We ran r²SCAN+U on Y2Be2FeSi2O10 (P21/c) (at 300 K) and found that its intragranular κ_lat along the a axis (grain size 100 nm) is 4.3 W m-1 K-1, its phonon thermal conductivity in the b direction inside one 100 nm grain is 4.0 W m-1 K-1 and its grain-interior phonon thermal conductivity parallel to c at 100 nm grain size is 4.6 W m-1 K-1.
When PtSe2 (R-3m) (at 300 K) is calculated with r²SCAN+rVV10, the median mean free path (MFP) of heat-conducting phonons is 110 nm, the κ-weighted median phonon speed is 2.4 km s⁻¹ and the median lifetime of the phonons responsible for heat conduction is 33 ps.
We ran r2SCAN on Ge1 O1 Se2 Sr1 (P2_12_12_1, orthorhombic) and found that its NLO coefficient d_powder is 1.19 pm/V, its maximum second-order NLO coefficient d for co-polarized fundamental and SH waves is 1.62 pm/V and its Miller's delta is 0.025 pm/V.
When holes in silver aluminum diselenide (P-4m2, tetragonal) is calculated with r²SCAN with spin–orbit coupling, the thermopower S with 1e+18 carriers/cm³ at 900 K is 786 uV/K, the thermopower S with 1e+19 carriers/cm³ at 900 K is 592 uV/K, the thermopower S with 1e+20 carriers/cm³ at 900 K is 395 uV/K and the thermopower S with 1e+21 carriers/cm³ at 900 K is 206 uV/K.